Simulation summary

InSb(110)/AgAuF4(110) interface; r²SCAN+rVV10; work of separation: 1.19 J m⁻²; minimum distance across the interface d_min: 2.04 Å; dipole-induced potential shift at the interface: -0.94 eV
BL NiS2; r²SCAN+rVV10 (remark: this method failed a lab check: work of separation); work of separation: 0.445 J m⁻²
Sb(0001)/Y6WO12(10-11) interface; r²SCAN+rVV10 (remark: this method failed a lab check: work of separation); work of separation: 0.47 J m⁻²
Zr(0001) on Si3N4(10−10) (β-silicon nitride structure); r²SCAN+rVV10 (remark: this method failed its lab check); work of separation: 3.54 J m⁻²; work of adhesion (limited to the metal's work of cohesion): 3.54 J m⁻²
PrHg(110)/Hf5Al3N(10-10) interface; r²SCAN+rVV10; work of separation: 2.27 J m⁻²; minimum distance across the interface d_min: 2.73 Å; contact potential difference Φ(film) − Φ(substrate): -1.43 eV
NiAl(110)/SiC(11−20) (4H structure); r²SCAN+rVV10 (remark: this method failed its lab check); work of separation: 2.41 J m⁻²; work of adhesion (limited to the metal's work of cohesion): 2.41 J m⁻²; wetting angle θ: 78 degrees
Sr(111) on V-ended V2AlC(0001) (211 MAX structure); r²SCAN+rVV10; work of separation: 2.00 J m⁻²; work of adhesion (limited to the metal's work of cohesion): 0.86 J m⁻²; wetting angle θ: 0 degrees; equilibrium interfacial distance d_0: 2.91 Å
NdAlO3(11-20)/TiNiSn(110) interface; r²SCAN+rVV10; work of separation: 1.65 J m⁻²; minimum distance across the interface d_min: 1.90 Å; dipole-induced potential shift at the interface: -0.43 eV
I4/m Ta4N5(100) on Pnma MoO3(100); r²SCAN+rVV10 (remark: this method failed a lab check: work of separation); work of separation: 2.65 J m⁻²
Cs(100)/TiO2(112) [I41/amd] interface; r²SCAN+rVV10 (remark: this method failed a lab check: work of separation); work of separation: 1.00 J m⁻²
Cu2SiS3(010)/BaZrO3(110) interface; r²SCAN+rVV10; work of separation: 1.35 J m⁻²; minimum distance across the interface d_min: 1.64 Å; dipole-induced potential shift at the interface: 1.96 eV
Ca4Bi2O(001)/YTaO4(11-1) interface; r²SCAN+rVV10; work of separation: 0.72 J m⁻²; minimum distance across the interface d_min: 2.29 Å; dipole-induced potential shift at the interface: 0.18 eV
P4/mmm NbIr(101) on Fm-3m CdO(100); r²SCAN+rVV10 (remark: this method failed a lab check: work of separation); work of separation: 2.58 J m⁻²
TbMg(100)/MnS(100) interface; r²SCAN+rVV10 (remark: this method failed a lab check: work of separation); work of separation: 1.96 J m⁻²
Sc2O3(100)/Mg3NF3(100) interface; r²SCAN+rVV10; work of separation: 1.06 J m⁻²; minimum distance across the interface d_min: 1.99 Å; dipole-induced potential shift at the interface: -0.52 eV
Al(111)/MgO(110) (rock salt structure); r²SCAN+rVV10 (remark: this method failed a lab check: a work of adhesion's change between two substrates); work of separation: 2.00 J m⁻²; work of adhesion (limited to the metal's work of cohesion): 2.00 J m⁻²; wetting angle θ: 19 degrees
CuPd(110)/HfO2(210) (polar orthorhombic hafnia structure); r²SCAN+rVV10 (remark: this method failed a lab check: a work of adhesion's change between two substrates); work of separation: 1.42 J m⁻²; work of adhesion (limited to the metal's work of cohesion): 1.42 J m⁻²; wetting angle θ: 106 degrees
ZrC(100)/InGaN2(010) [wurtzite (10-10)] interface; r²SCAN+rVV10 (remark: this method failed a lab check: work of separation); work of separation: 1.57 J m⁻²
MgO2H2(0001)/MgAs4(100) interface; r²SCAN+rVV10; work of separation: 0.44 J m⁻²; minimum distance across the interface d_min: 2.13 Å; dipole-induced potential shift at the interface: -2.94 eV
P4/mbm Nb3Si2(110) on P-3m1 La2O3(0001); r²SCAN+rVV10 (remark: this method failed a lab check: work of separation); work of separation: 2.01 J m⁻²
R-3m Bi(01-12) on Fm-3m VN(100); r²SCAN+rVV10; work of separation: 0.74 J m⁻²; minimum distance across the interface d_min: 3.16 Å; contact potential difference Φ(film) − Φ(substrate): 0.32 eV
F-43m InAs(110) on R-3m NaScO2(10-14); r²SCAN+rVV10; work of separation: 0.40 J m⁻²; minimum distance across the interface d_min: 2.18 Å; dipole-induced potential shift at the interface: 1.26 eV
Pm-3m LuMg(111) on P-31m Ta2N(0001); r²SCAN+rVV10; work of separation: 3.56 J m⁻²; minimum distance across the interface d_min: 2.13 Å; contact potential difference Φ(film) − Φ(substrate): -1.15 eV
BeTe(100)/CuInTe2(001) interface; r²SCAN+rVV10; work of separation: 1.09 J m⁻²; minimum distance across the interface d_min: 2.38 Å; dipole-induced potential shift at the interface: 0.47 eV
Bi(0001)/PrB6(111) interface; r²SCAN+rVV10; work of separation: 0.52 J m⁻²; minimum distance across the interface d_min: 2.64 Å; contact potential difference Φ(film) − Φ(substrate): -0.11 eV
HfN(100)/perovskite CaSnO3(001) interface; r²SCAN+rVV10 (remark: this method failed a lab check: work of separation); work of separation: 3.28 J m⁻²
CdTe(110)/Ga2Se3(010) interface; r²SCAN+rVV10; work of separation: 0.37 J m⁻²; minimum distance across the interface d_min: 2.67 Å; dipole-induced potential shift at the interface: -0.40 eV
P63/mcm Zr5Si3(10-11) on Pnma TiSi(001); r²SCAN+rVV10; work of separation: 2.79 J m⁻²; minimum distance across the interface d_min: 2.48 Å; contact potential difference Φ(film) − Φ(substrate): -0.64 eV
LaH2(110)/AlInAs2(112) [zincblende (110)] interface; r²SCAN+rVV10 (remark: this method failed a lab check: work of separation); work of separation: 1.83 J m⁻²
Cu3Sn(001)/Ag2BaS2(10-11) interface; r²SCAN+rVV10 (remark: this method failed a lab check: work of separation); work of separation: 0.89 J m⁻²
TiW(111) [bcc (111)]/GaGeTe(0001) interface; r²SCAN+rVV10 (remark: this method failed a lab check: work of separation); work of separation: 1.78 J m⁻²
PtSb(10-10)/Bi2Se3O10(110) interface; r²SCAN+rVV10 (remark: this method failed a lab check: work of separation); work of separation: 0.19 J m⁻²